Computed values

BaPbF$_{6}$ (R$\bar{3}$m) was studied in r2SCAN0, where its net magnetic moment μ equals 0.00 μ_B/atom.
MnNpF$_{6}$ (I4/m) was studied in r2SCAN+U, where its net magnetic moment μ equals 1.00 μ_B/atom.
NiPdH (P4/mmm) was studied in r2SCAN, where its net magnetic moment μ equals 0.24 μ_B/atom.
Within r2SCAN, Cs$_{2}$LiLuI$_{6}$ (Fm$\bar{3}$m) is found to have a net magnetic moment μ of 0.00 μ_B/atom.
CsFeO$_{2}$ (Pnma) was studied in r2SCAN+U, where its net magnetic moment μ equals 0.00 μ_B/atom.
K4Cu3O4 (Immm) was studied in r2SCAN, where its net magnetic moment μ equals 0.00 μ_B/atom.
Within r2SCAN+U+rVV10, CsMoCl4 (C2/m) is found to have a net magnetic moment μ of 0.00 μ_B/atom.
CsFe(SO$_{4}$)$_{2}$ (P$\bar{3}$) was studied in r2SCAN+U, where its net magnetic moment μ equals 0.00 μ_B/atom.
Within r2SCAN, Na$_{2}$NbSbO$_{6}$ (R3) is found to have a net magnetic moment μ of 0.00 μ_B/atom.
Within r2SCAN, LiLuSiO4 (I-4) is found to have a net magnetic moment μ of 0.00 μ_B/atom.
Within r2SCAN, LuZrCo$_{2}$Si$_{6}$ (Amm2) is found to have a net magnetic moment μ of 0.00 μ_B/atom.
Within r2SCAN+rVV10, Pt$_{2}$IrTe$_{4}$ (R$\bar{3}$m) is found to have a net magnetic moment μ of 0.00 μ_B/atom.
CsLuSe2 (P63/mmc) was studied in r2SCAN, where its net magnetic moment μ equals 0.00 μ_B/atom.
Within r2SCAN+rVV10, NH4VHCl2 (Cmcm) is found to have a net magnetic moment μ of 0.00 μ_B/atom.
Within r2SCAN, Tl$_{3}$NbS$_{4}$ (I$\bar{4}$3m) is found to have a net magnetic moment μ of 0.00 μ_B/atom.
NiMn$_{2}$F$_{6}$ (P$\bar{3}$1m) was studied in r2SCAN+U, where its net magnetic moment μ equals 0.89 μ_B/atom.
LiBeCl$_{3}$ (C2/m) was studied in r2SCAN0, where its net magnetic moment μ equals 0.00 μ_B/atom.
Within r2SCAN, LiHgVO$_{4}$ (Cmcm) is found to have a net magnetic moment μ of 0.00 μ_B/atom.
cubic Pr$_{2}$O$_{3}$ was studied in r2SCAN (remark: 4f moments left out), where its net magnetic moment μ equals 0.00 μ_B/atom.
Within r2SCAN+rVV10, α-K$_{2}$Te$_{2}$ is found to have a net magnetic moment μ of 0.00 μ_B/atom.
Within r2SCAN+rVV10, CaSiO$_{2}$(OH)$_{2}$ (Cc) is found to have a net magnetic moment μ of 0.00 μ_B/atom.
LiMn$_{2}$SnSe$_{4}$ (I$\bar{4}$2m) was studied in PBE, where its net magnetic moment μ equals 0.00 μ_B/atom.
TaO2I (Cmcm) was studied in r2SCAN, where its net magnetic moment μ equals 0.00 μ_B/atom.
Within HSEsol, PbBr$_{2}$ (P2$_{1}$/m) is found to have a net magnetic moment μ of 0.00 μ_B/atom.